DFT results

1. zirconium oxide (ZrO2) (P4_2/nmc, tetragonal), antimony substitutional on zirconium (Sb_Zr): HSE06 (remark: the host's gap may be too narrow; this method missed its lab check) (1+/1-) CTL above the VBM 3.62 eV, (1+/1-) CTL below the CBM 2.12 eV
2. single rhodium adatom on suspended monolayer GaS without defects: rev-vdW-DF2 on r²SCAN+rVV10 geometries (remark: not checked against measurements; may not be converged) through-sheet diffusion barrier from the deepest site 2.36 eV
3. the reaction Ti(C2H5)F3* → Ti(C2H4)F3* + H* on Al-terminated γ-TiAl(110): rev-vdW-DF2 (remark: this method puts whole depositions too far uphill) energy of reaction with all species adsorbed separately 0.18 eV
4. SiMe2Cl2 adsorbed on bare NiSi(010), in the setting Pnma, whose b is the shortest axis, molecularly adsorbed at 0.89 per nm²: rev-vdW-DF2 (remark: not checked against measurements; may include a relaxation of the slab itself; the thin slab distorts; the surface is metastable, as it has a lower form; at best metastable, as a reacted form is lower in r2SCAN+rVV10) adsorption energy (negative if bound) -0.57 eV